CsTlPbF4 (I4mm) / HSE06 / computed minimum direct energy gap: 4.04 eV / computed E_gap with SO coupling: 3.63 eV / computed SOC-corrected minimum direct gap: 3.65 eV